PBE gives the (0001) surface of hcp elemental silver (space group P6_3/mmc) (12.1 Å film) an average distance from each atom to its closest neighbor of 2.922 Å, a z_max − z_min of the slab's atomic positions of 9.521 Å and a shortest interatomic contact of 2.920 Å.
PBEsol gives Ga at the Sb position in PtMnSb (space group F-43m) (1 in 8) (remark: doubtful: the average over energy may be far from the value at the Fermi level itself, and can even change the other way) a spin polarization ratio near the Fermi energy of 51.60 %.
PBEsol predicts that a neutral Sn vacancy (site 1 of 2) in Sn2InCuP4 (space group I-4) (32-atom cell) has a M_tot per cell of 0.010 Bohr magnetons and a largest local spin magnetic moment μ_spin of 0.000 Bohr magnetons.
rVV10 gives a sheet of CdI2-type FeBr2 (space group P-3m1) (1 layer) a heat of formation of -0.6 eV atom⁻¹.